DFT results

Zn3Mg3S5Se (space group P1) by SOGGA11-X (remark: doubtful: it includes the strain energy of another functional's geometry) -> mixing energy relative to Zn6S5Se and Mg6S5Se in the R3 structure 6.822 meV/atom